Calculated properties

Compound & Space group & Theory & Result \\
\hline
Zn3P2S8 & P-4n2, no. 118 & r2SCAN & distance between the nearest phosphorus and sulfur atoms 2.01 Å; distance between the nearest zinc and sulfur atoms 2.30 Å \\
La3FeInS7 & P63, no. 173 & r2SCAN & distance between the nearest indium and sulfur atoms 2.40 Å; distance between the nearest iron and sulfur atoms 2.52 Å; distance between the nearest lanthanum and sulfur atoms 2.88 Å \\
AgNi(SO4)2 & R-3 & r2SCAN & distance between the nearest sulfur and oxygen atoms 1.46 Å; distance between the nearest nickel and oxygen atoms 1.96 Å; distance between the nearest silver and oxygen atoms 2.73 Å \\
Ba3RuO7 & P4/mbm, no. 127 & r2SCAN & distance between the nearest ruthenium and oxygen atoms 1.85 Å; distance between the nearest barium and oxygen atoms 2.68 Å \\
Ba3(BO3)P & P63/mmc, no. 194 & r2SCAN & distance between the nearest boron and oxygen atoms 1.39 Å; distance between the nearest barium and oxygen atoms 2.73 Å; distance between the nearest barium and phosphorus atoms 3.40 Å \\
EuCd2P2 & P-3m1 & r2SCAN & distance between the nearest cadmium and phosphorus atoms 2.63 Å; distance between the nearest europium and phosphorus atoms 3.06 Å \\
YAl7N8 & Cm, no. 8 & r2SCAN & distance between the nearest aluminum and nitrogen atoms 1.85 Å; distance between the nearest yttrium and nitrogen atoms 2.13 Å \\
Ba2Rh & P63mc & r²SCAN+rVV10 & distance between the nearest barium and rhodium atoms 3.03 Å \\
Ca2Zn2Bi3 & C2/m & r²SCAN+rVV10 & distance between the nearest zinc and bismuth atoms 2.76 Å; distance between the nearest calcium and bismuth atoms 3.17 Å \\
ordered Hf0.5Zr0.5Se2 & C2/m, no. 12 & r²SCAN+rVV10 & distance between the nearest hafnium and selenium atoms 2.67 Å; distance between the nearest zirconium and selenium atoms 2.69 Å \\
TiAsS4 & P2/m, no. 10 & r²SCAN+rVV10 & distance between the nearest titanium and sulfur atoms 2.42 Å; distance between the nearest arsenic and sulfur atoms 2.44 Å \\
SrFeTeO6 & C2, no. 5 & r2SCAN & distance between the nearest iron and oxygen atoms 1.86 Å; distance between the nearest tellurium and oxygen atoms 1.89 Å; distance between the nearest strontium and oxygen atoms 2.52 Å \\
TlOsOBr4 & C2/m, no. 12 & r²SCAN+rVV10 & distance between the nearest osmium and oxygen atoms 1.85 Å; distance between the nearest osmium and bromine atoms 2.50 Å; distance between the nearest thallium and bromine atoms 3.20 Å \\
Heusler YPd2In & - & r2SCAN & distance between the nearest palladium and indium atoms 2.92 Å; distance between the nearest yttrium and palladium atoms 2.92 Å \\
Li2UCl6 & P-31c, no. 163 & r²SCAN+rVV10 & distance between the nearest lithium and chlorine atoms 2.58 Å; distance between the nearest uranium and chlorine atoms 2.63 Å \\
FeTa3S6 & P6322 & r2SCAN & distance between the nearest iron and sulfur atoms 2.45 Å; distance between the nearest tantalum and sulfur atoms 2.47 Å \\
PdSeO3 & P21/m, no. 11 & r²SCAN+rVV10 & distance between the nearest selenium and oxygen atoms 1.69 Å; distance between the nearest palladium and oxygen atoms 2.01 Å \\
Hf2NbC3 & P-3m1, no. 164 & r2SCAN & distance between the nearest niobium and carbon atoms 2.26 Å; distance between the nearest hafnium and carbon atoms 2.30 Å \\
zinc-blende GaP & F-43m & r2SCAN & distance between the nearest gallium and phosphorus atoms 2.36 Å \\
Sn2PoSe6 & C2/m & r²SCAN+rVV10 & distance between the nearest tin and selenium atoms 2.71 Å; distance between the nearest polonium and selenium atoms 2.86 Å \\
AlV3O9 & C2/c, no. 15 & r2SCAN & distance between the nearest vanadium and oxygen atoms 1.66 Å; distance between the nearest aluminum and oxygen atoms 1.88 Å \\
ferroelectric LiTaO3 & R3c, no. 161 & r2SCAN & distance between the nearest tantalum and oxygen atoms 1.91 Å; distance between the nearest lithium and oxygen atoms 2.04 Å \\
Zn3O(SO4)2 & Cmcm, no. 63 & r2SCAN & distance between the nearest sulfur and oxygen atoms 1.47 Å; distance between the nearest zinc and oxygen atoms 1.90 Å \\
Ge3Se4 & C2/m, no. 12 & r2SCAN & distance between the nearest germanium and selenium atoms 2.59 Å \\
Sc2GeTe & P63/mmc & r2SCAN & distance between the nearest scandium and germanium atoms 2.73 Å; distance between the nearest scandium and tellurium atoms 3.00 Å \\
LaLuO3 & Pnma, no. 62 & r2SCAN & distance between the nearest lutetium and oxygen atoms 2.20 Å; distance between the nearest lanthanum and oxygen atoms 2.37 Å \\
NaAg2TcF8 & P2/m, no. 10 & r²SCAN+rVV10 & distance between the nearest technetium and fluorine atoms 1.93 Å; distance between the nearest silver and fluorine atoms 2.17 Å; distance between the nearest sodium and fluorine atoms 2.17 Å \\
Ca2As & I4/mmm, no. 139 & r²SCAN+rVV10 & distance between the nearest calcium and arsenic atoms 2.94 Å \\
AlVO4 & P-1 & r2SCAN & distance between the nearest vanadium and oxygen atoms 1.64 Å; distance between the nearest aluminum and oxygen atoms 1.78 Å \\
ZrFe4P2 & P42/mnm, no. 136 & r2SCAN & distance between the nearest iron and phosphorus atoms 2.30 Å; distance between the nearest zirconium and phosphorus atoms 2.78 Å \\
Ta2V2C3 & C2/m, no. 12 & r2SCAN & distance between the nearest vanadium and carbon atoms 2.03 Å; distance between the nearest tantalum and carbon atoms 2.14 Å \\
Bi2Cu5B4O14 & P-1 & r2SCAN & distance between the nearest boron and oxygen atoms 1.36 Å; distance between the nearest copper and oxygen atoms 1.89 Å; distance between the nearest bismuth and oxygen atoms 2.15 Å \\